DFT results

Al2 As1 Ga1 In1 P1 Sb2 (space group P1) by DFT-PBEsol => shear modulus (VRH average) 31.53 GPa, VRH Young's modulus 80.46 GPa, maximum zone-centre vibrational frequency of the computational cell 368.1 cm-1, formation energy referenced to the P2 phases of InGaAl2P2Sb2 and InGaAl2As2Sb2 0.883 meV/atom, polycrystalline Poisson's ratio ν (Hill average) 0.276, empirically estimated Vickers hardness 4.761 GPa
Pt4Pd6LiAu (space group I4/mmm) by BEEF-vdW => density of states within about 0.4 eV of the Fermi energy 1.400 states/eV per atom
H1 Sb1 Sr2 (space group P4/nmm) by DFT (LDA) => ΔHf -1.00 eV atom⁻¹
InAsSb2Se2Te4 (space group Pm) by rVV10 => lowest zone-centre optic mode frequency (negative when imaginary) -46.85 cm-1